According to r2SCAN, the (001) NiSi2Sr2 surface [P21/m] has a γ_surf of 0.46 J m-2.

At the r2SCAN level, Co8Ir [I4/mmm] shows a ΔEf of 0.01 eV per atom.

At the r2SCAN level, Ga2Pt3Zn [P4/mmm] shows a shear modulus G of 35 GPa and a modulus of elasticity of 100 GPa.

According to an optimally tuned hybrid with spin-orbit coupling, CuKLiO4P [P32] has a calculated band-gap energy of 6.38 eV.

According to r2SCAN, CoGa5(BO3)6 [P321] has an incompressibility of 219 GPa.

According to r2SCAN, the (331) surface of Au2TiAl [Fm-3m] has a γ_surf of 1.30 J m-2.

At the r2SCAN+rVV10 level, Ca2O6PtTi [P21/c] shows a ΔEf of -2.67 eV per atom.

According to vdW-DF-cx, HfSiTe [P4/nmm] has a theoretical density of 8.72 g/cm³, an E_hull (compound itself excluded from the hull) of -37 meV/atom and an electronic DOS g(EF) of 0.19 per eV per atom. When it is measured, the density is 8.47 g/cm³ (calculated from lattice parameters).

At the PBEsol level, Al2BaHfOs3PdZr [Pmmn] shows an incompressibility of 61 GPa.

According to r2SCAN+rVV10, Hf2KSc5Se12 [C2/m] has a total magnetic moment per atom of 0.00 μB per atom.

According to HSE06, ClO3TiTm [C2/m] (remark: 4f levels left out) has a calculated minimum direct band gap of 4.89 eV.

At the r2SCAN+U level, FeO6Si2V [P21/c] shows an incompressibility of 109 GPa.

At the r2SCAN level, Ba2N2O5SrTa2 [I4/mmm] shows an atomic volume of 15.1 Å3/atom.

At the r2SCAN level, the (110) AgNaO6Ta2 surface [C2/m] shows a γ_surf of 0.63 J m-2.

At the r2SCAN+D4 level, Se5Ta [Cmcm] shows a ΔEf of -0.44 eV per atom.

At the HSE06 level, KO12RbTa2Te2 [P312] shows a theoretical density of 5.20 g/cm³ and an E_hull (compound itself excluded from the hull) of 61 meV/atom.